PBEsol on HSE06 geometries predicts that a zinc interstitial next to a nitrogen dopant on an oxygen site in ZnO (charge +2, spin 1/2, about C1 symmetry, nucleus: Zn with 3 O at 1.95 to 1.97 Å and 1 N at 2.09 Å, 2.09 Å from the atom with the most spin) (remark: the isotropic part lacks core polarization) has a ⁶⁷Zn isotropic hyperfine interaction A_iso of -7.56 MHz and an axial hyperfine parameter b(⁶⁷Zn) (where A∥ = a + 2b) of 5.71 MHz.